DFT results

When Al on Ga's site with added F near the interface of amorphous SiO2 on amorphous InGaZnO4 (model 2) (2.3 Å into the amorphous InGaZnO4 from interface 1) is calculated with r2SCAN (remark: one site in one model; shallow levels aren't counted; the passivant doesn't stay bonded at the defect; includes a wider rearrangement of the stack; its depth differs with its charge), the stable charge with the Fermi level at the VBM of amorphous InGaZnO4 is 1 e and the stable charge with the Fermi level at the CBM of amorphous InGaZnO4 is -1 e.
When V_O + H near the interface of a-Al2O3 on a-InGaZnO4 (within non-crystalline Al2O3, 1.2 Å from interface no. 1) is calculated with TASK (remark: one site in one model; shallow levels aren't counted; the passivant doesn't stay bonded at the defect; includes a wider rearrangement of the stack), the stable charge with the Fermi level at the VBM of amorphous InGaZnO4 is 3 e and the stable charge with the Fermi level at the CBM of amorphous InGaZnO4 is 1 e.
When Hf-site Si near the a-HfO2/a-InGaZnO4 interface (6-coordinated site (all O) in amorphous HfO2, 2.5 Å away from interface 2) is calculated with HSE06 (remark: one site in one model; shallow levels aren't counted; includes a wider rearrangement of the stack), the stable charge with the Fermi level at the VBM of amorphous InGaZnO4 is 2 e and the stable charge with the Fermi level at the CBM of amorphous InGaZnO4 is 0.00 e.